DFT results

With the study of a defect (r2SCAN, against HSE06's band edges), we obtain for V$_{O}$ in Lu$_2$Ge$_2$O$_7$ (space group C2/m) an O vacancy formation energy under O-poor conditions with the Fermi level at mid-gap of 0.37 eV.

Calculations on V$_{O}$ in wolframite-type ScTaO$_4$ with the study of a defect (r2SCAN, against HSE06's band edges) yield an O vacancy formation energy under O-poor conditions with the Fermi level at mid-gap of 0.19 eV.